DFT results

crystal	case	theory	site spin magnetisation (Voronoi-cell integration) [electrons]
diamond cubic elemental silicon	tellurium-vacancy complex (Te_Si–V_Si), charge -1, spin 1/2, about Cs symmetry, nucleus: Si with 4 Si at 2.36 to 2.39 Å, 4.05 Å from the atom with the most spin, mean of 2 alike	PBEsol on HSE06 geometries	0.027